{"compound": "BaSrW2O8", "space_group": "I-4m2", "method": "N12", "energy of formation [eV per atom]": -2.57}
{"compound": "Al3BP4", "space_group": "P63mc", "method": "r2SCAN", "mean lattice thermal conductivity at 300 K [W/(m K)]": 71.01, "lattice thermal conductivity across the c axis at 300 K [W/(m K)]": 70.05, "lattice thermal conductivity along the c axis at 300 K [W/(m K)]": 72.93, "mean lattice thermal conductivity at 300 K with a single isotope of each element [W/(m K)]": 71.20}
{"compound": "Mo8FeW", "space_group": "P-1", "method": "r2SCAN", "remark": "not the ground state", "volume [Å³ per atom]": 15.4}
{"compound": "Li2InAlSe3S", "space_group": "Cm", "method": "PET-MAD-S 1.6 (machine-learned potential)", "volume [Å³ per atom]": 23.6}
{"compound": "Al5P3Sb2", "space_group": "I-4m2", "method": "BEEF-vdW", "volume [Å³ per atom]": 24.3}
{"compound": "CsTlGeCl5Br", "space_group": "Imm2", "method": "r2SCAN", "density [g/cm³]": 4.196, "mean distance to the nearest neighbour [Å]": 2.613, "lattice constant a [Å]": 7.140, "lattice constant b [Å]": 7.301, "lattice constant c [Å]": 10.13, "mean distance from the Cs site to its 12 nearest neighbours [Å]": 3.607}
{"compound": "rock-salt PbSe", "system": "biaxially strained by +1% in the (110) plane", "method": "r²SCAN+rVV10", "density [g/cm³]": 8.108, "mean distance to the nearest neighbour [Å]": 3.074, "shortest distance from Pb to its first shell of neighbours [Å]": 3.074, "longest distance from Pb to its first shell of neighbours [Å]": 3.101, "strain normal to the (110) plane [%]": -0.736, "experiment": "unstrained PbSe (rock-salt, Fm-3m): density 8.27 g/cm³"}
{"compound": "YScAlN3", "space_group": "P3m1", "system": "uniaxial strain ∥ [1-100]: +0.8%", "method": "r2SCAN", "computed band gap [eV]": 0.74}
{"compound": "Sc3Ir2Ni", "space_group": "Cmmm", "method": "MACE-MPA-0 (machine-learned potential)", "shear modulus (Hill average) [GPa]": 56.28, "Young's modulus (Hill average) [GPa]": 149.4, "Poisson's ratio (Hill average)": 0.327, "longitudinal speed of sound in a polycrystal [km/s]": 4.765, "transverse speed of sound in a polycrystal [km/s]": 2.416, "elastic Debye temperature [K]": 316.1}
{"compound": "CsSr2O6I", "space_group": "R-3", "method": "SevenNet-l3i5+D3(BJ) (machine-learned potential)", "energy of formation [eV per atom]": -1.85}
{"compound": "V4SiC2S", "space_group": "P-6m2", "method": "rSCAN", "computed band gap [eV]": 0.00}
{"compound": "Ca5OSe4", "space_group": "I-4m2", "method": "PBEsol", "bulk modulus [GPa]": 43}
{"compound": "Mg3HgS3Te", "space_group": "Pmm2", "method": "r2SCAN", "lowest optical phonon at the zone centre (negative if imaginary) [cm⁻¹]": 21.07}
{"compound": "BaS2", "space_group": "Immm", "system": "biaxially strained by +2.4% in the (010) plane", "method": "r2SCAN", "lowest optical phonon at the zone centre (negative if imaginary) [cm⁻¹]": 98.30}
{"compound": "NaCaAs", "space_group": "F-43m", "system": "on the lattice of NaCaP", "method": "MN15", "computed smallest direct gap [eV]": 3.652}
{"compound": "Mn2N", "space_group": "P63/mmc", "system": "under 6 GPa pressure", "method": "PET-OMat-S (machine-learned potential)", "lowest optical phonon at the zone centre (negative if imaginary) [cm⁻¹]": 171.5}
{"compound": "HgHfBr6", "space_group": "R-3", "method": "PBEsol", "lowest optical phonon at the zone centre (negative if imaginary) [cm⁻¹]": 23.99, "mean electronic relative permittivity": 6.070, "long-wavelength refractive index (mean over directions)": 2.464}
{"compound": "YIn2GaN4", "space_group": "Pmm2", "method": "r2SCAN", "energy of formation [eV per atom]": -0.57}
{"compound": "Sr5Ga", "space_group": "P4/mmm", "method": "r2SCAN", "volume [Å³ per atom]": 46.4}
{"compound": "MgCu2SnTe3Se", "space_group": "Cm", "method": "SevenNet-0 (machine-learned potential)", "volume [Å³ per atom]": 29.3}
{"compound": "AlNbO4", "space_group": "I41md", "system": "applied [001]–[100] shear of +1.5%", "method": "r2SCAN", "remark": "without LO-TO splitting", "top optical phonon [cm⁻¹]": 866}
{"compound": "rock-salt NbC", "space_group": "Fm-3m", "system": "+1.8% shear strain between [110] and [001]", "method": "r2SCAN", "density of states within about 0.2 eV of the Fermi level [states/eV per atom]": 0.353, "mean Fermi velocity [10⁵ m/s]": 8.371, "energy relative to the unstrained cell [meV/atom]": 1.965, "shear stress [GPa]": 3.213}
{"compound": "In2Ga3As3Sb2", "space_group": "R3m", "method": "HSE06", "energy of formation [eV per atom]": -0.29}
{"compound": "Pb3As4", "space_group": "P-43m", "method": "PET-OMat-S (machine-learned potential)", "remark": "without LO-TO splitting", "top optical phonon [cm⁻¹]": 177}